Formula  Symmetry  Method  Electron effective mass [electron masses]
Ba2SrS3  P-3m1  GLLB-SC  0.47